- HfVS2Se2, Sb substituting for Se (next to 2 Hf and 1 V) in a sheet, 1 in 12: DFT-PBEsol density of states within about 0.4 eV of the Fermi level 0.477 states/eV per atom, spin polarisation near the Fermi level 63.56 %, net spin moment of the cell 8.994 μB, largest spin moment on one atom 1.397 μB
- Co₃NiSi₂ (Pmn2₁, orthorhombic): SOGGA density of states within about 0.4 eV of the Fermi level 0.834 states/eV per atom, spin polarisation near the Fermi level -19.81 %, largest spin moment on one atom 0.563 μB
- Y₂Fe₂CSi₂ (C2/m, monoclinic): DFT-r2SCAN density of states within about 0.4 eV of the Fermi level 0.439 states/eV per atom
- YPtAg2 (I4/mmm): DFT-r2SCAN density of states within about 0.4 eV of the Fermi level 0.293 states/eV per atom
- La₂Au₄AgGa₃ (C222, orthorhombic): DFT-PBEsol density of states within about 0.4 eV of the Fermi level 0.586 states/eV per atom
- tetragonal NiCr₂O₄, In_Ni defect, site fraction 1/4: DFT-r2SCAN density of states within about 0.4 eV of the Fermi level 0.192 states/eV per atom, spin polarisation near the Fermi level -99.38 %, net spin moment of the cell 29 μB, largest spin moment on one atom 2.604 μB
- TaNb₇AsP₇ (P2, monoclinic), As_Nb× defect (site 3 of 5), 32-atom host supercell: DFT-HSE06 density of states within about 0.4 eV of the Fermi level 0.254 states/eV per atom
- Ag3Cu4 (I4/mmm), Ni substituting for Ag (12-fold site), 1 in 15: HSEsol density of states within about 0.4 eV of the Fermi level 0.228 states/eV per atom
- HgInCl (I4/mmm): r2SCAN+rVV10 density of states within about 0.4 eV of the Fermi level 0.082 states/eV per atom
- Ti₄Co₇Ge₆ (Im-3m, cubic), Nb_Ti defect, site fraction 1/8: SG4 density of states within about 0.4 eV of the Fermi level 0.813 states/eV per atom
- RhPdZnGa (P4mm, tetragonal), Rh_Pd× defect, 32-atom host supercell: r2SCAN+D3(BJ)-ATM density of states within about 0.4 eV of the Fermi level 0.289 states/eV per atom
- In2Ga6As6BiP (Pm): DFT-r2SCAN density of states within about 0.4 eV of the Fermi level 0.049 states/eV per atom, energy of mixing from InGa3As3P and InGa3As3Bi in the R3m structure 11.87 meV/atom